Formula	Symmetry	Method	Remark	Result
NaAg2TcBr8	P2/m	DFT (r2SCAN)	-	site-averaged Tc spin moment (incl. induced contributions) 2.78 μ_B
potassium gadolinium selenide (KGdSe2)	R-3m, No. 166	r²SCAN+rVV10	-	site-averaged Gd spin moment (incl. induced contributions) 7 μ_B
Ba2InOsO6	Fm-3m	DFT (r2SCAN)	-	site-averaged Os spin moment (incl. induced contributions) 2.92 μ_B
manganese hafnium tantalum oxide (MnHfTaO6)	P42nm, No. 102	r²SCAN+U	-	site-averaged Mn spin moment (incl. induced contributions) 4 μ_B
Sr3Ca5Mn8O24	P4/mmm	DFT (r2SCAN)	-	site-averaged Mn spin moment (incl. induced contributions) 2.9 μ_B
lithium palladium iridium fluoride (LiPdIrF6)	P-31c, No. 163	DFT (r2SCAN)	-	site-averaged Pd spin moment (incl. induced contributions) 2 μ_B
IrKO6Te	Imma, No. 74	DFT (r2SCAN)	With all its spins parallel, the crystal lies 54 meV per spin above this order in r2SCAN, which is far more than in the model. So its spins don't follow the model, and none of these values can be relied on	site-averaged Ir spin moment (incl. induced contributions) 1.61 μ_B
Ti3Mo3Ga2	R32	DFT (r2SCAN)	-	site-averaged Ti spin moment (incl. induced contributions) 0.17 μ_B